Simulation summary

LAK on r²SCAN geometries gives an O atom (bonded to 3 In at 2.10 to 2.15 Å) in amorphous In-Zn oxide (In:Zn = 2:1) (defect-free, quenched sample 1) (remark: such values missed their lab check; a learned potential made the glass) a C_Q(¹⁷O) of 4.64 MHz.
PBEsol predicts that wurtzite GaN containing 33.3 at.% indium relative to total cations ((0001) growth plane, +3% biaxial strain, one quasi-random Ga32In16N48 simulation cell, free of domain walls) (remark: not checked against measurements) has a piezoelectric constant e33 of 1.35 C/m², a piezoelectric constant e31 of -0.22 C/m², a piezoelectric constant e15 of -0.19 C/m² and a piezoelectric modulus e31,f of a laterally clamped film of -0.65 C/m².